Q: What does PBEsol give for the band of the Si-O stretch of OH bonded to Hf and Si (one mode per cell) at the reacting site before the step O-HfCl3* + H2Se → O-HfCl2(SeH)* + HCl (earlier: HfCl4 binds at O-H and loses Cl as HCl) on (101) surface of α-cristobalite SiO$_2$ with 4.9 Q³ silanols/nm² (cell covering 1.6 square nanometres) (remark: such values missed their lab check in r2SCAN+rVV10; less sure, as it couples to atoms that were held)?
A: The harmonic frequency is 809 1/cm.